Simulation summary

6-atom Rh cluster on hydroxylated monoclinic HfO2(-111), with 2.3 terminal OH and 2.3 bridging OH per nm², lowest-energy 2D structure, lying flat | r2SCAN+rVV10 | shortest Rh-Rh distance within the cluster: 2.40 Å | shortest distance to a surface O atom: 2.13 Å | net Bader charge on the cluster: 0.23 e | net Hirshfeld spin moment on the cluster: 3.8 μB | adhesion energy against the free cluster frozen in this shape (positive if bound): 6.22 eV